Simulation summary

LiSn (space group R-3m) by r2SCAN meta-GGA → density 4.32 g/cc, formation energy with respect to competing phases 75 meV atom⁻¹, E_coh 2.67 eV per atom, density of states at the Fermi level 0.12 per eV per atom
Cu2GaGe (space group Pmmn) by r2SCAN meta-GGA → density 7.42 g/cc, formation energy with respect to competing phases 132 meV atom⁻¹, E_coh 3.58 eV per atom, density of states at the Fermi level 0.27 per eV per atom
Ag5TiS4 (space group P-1) by r2SCAN+rVV10 → density 6.46 g/cc, formation energy with respect to competing phases 49 meV atom⁻¹, E_coh 3.78 eV per atom
Sr8Ru4WTeO24 (space group P2/m) by r2SCAN meta-GGA → density 6.12 g/cc, formation energy with respect to competing phases 27 meV atom⁻¹, E_coh 5.35 eV per atom
Zn3O2Se (space group P3) by r2SCAN+rVV10 → density 5.69 g/cc, formation energy with respect to competing phases 55 meV atom⁻¹, E_coh 3.57 eV per atom
Ta3Sb4 (space group C2/m) by r2SCAN+rVV10 → density 11.51 g/cc, formation energy with respect to competing phases 157 meV atom⁻¹, E_coh 5.23 eV per atom, density of states at the Fermi level 0.39 per eV per atom
Mn2Zn3Sb4 (space group Cm) by r2SCAN+rVV10 → density 6.40 g/cc, formation energy with respect to competing phases 57 meV atom⁻¹, E_coh 2.65 eV per atom, density of states at the Fermi level 0.28 per eV per atom
RuNb2O5 (space group P-1) by r2SCAN meta-GGA → density 5.45 g/cc, formation energy with respect to competing phases 67 meV atom⁻¹, E_coh 6.63 eV per atom, density of states at the Fermi level 0.12 per eV per atom
AgTaS3 (space group P-1) by r2SCAN meta-GGA → density 5.92 g/cc, formation energy with respect to competing phases -13 meV atom⁻¹, E_coh 4.72 eV per atom [measured: AgTaS3 (phase not stated): density = 6.82 g/cm³ (orthorhombic, layered)]
Zr3Cu5 (space group Cmcm), no spin by r2SCAN meta-GGA → density 7.69 g/cc, E_coh 4.68 eV per atom, density of states at the Fermi level 0.86 per eV per atom
ZnHfO3 (space group P2_1) by r2SCAN meta-GGA → density 8.28 g/cc, formation energy with respect to competing phases 65 meV atom⁻¹, E_coh 6.14 eV per atom
TaCoSi2 (space group Cmce) by r2SCAN meta-GGA → density 9.58 g/cc, formation energy with respect to competing phases 27 meV atom⁻¹, E_coh 6.03 eV per atom, density of states at the Fermi level 0.39 per eV per atom
PtGaSi (space group P4/nmm) by r2SCAN meta-GGA → density 9.75 g/cc, E_coh 4.97 eV per atom, density of states at the Fermi level 0.326 per eV per atom
WCo (space group P4/mmm) by r2SCAN meta-GGA → density 15.21 g/cc, E_coh 6.22 eV per atom, density of states at the Fermi level 0.432 per eV per atom
GeTeS (space group C2/c) by r2SCAN+rVV10 → density 4.23 g/cc, formation energy with respect to competing phases 165 meV atom⁻¹, E_coh 3.27 eV per atom [measured: GeTeS (α): density = 5.1 g/cm³]
Ti5Mn7Sn4 (space group P-43m) by r2SCAN meta-GGA → density 6.90 g/cc, formation energy with respect to competing phases -1 meV atom⁻¹, E_coh 3.94 eV per atom, density of states at the Fermi level 0.55 per eV per atom